First-principles data

RbNiPO4 (R-3) by r²SCAN+U shifted to the HSE06 gap → static index of refraction (electronic only) 1.64, ion-clamped dielectric constant 2.68, refractive index at 589 nm 1.65, static electronic birefringence 0.007, birefringence at 589 nm 0.008, Abbe number 57
K2LiTl3Cl6 (potassium lithium thallium chloride) (C2/m) by r²SCAN+rVV10 shifted to the HSE06 gap → static index of refraction (electronic only) 1.87, ion-clamped dielectric constant 3.50, refractive index at 589 nm 1.92, static electronic birefringence 0.022, birefringence at 589 nm 0.023, Abbe number 24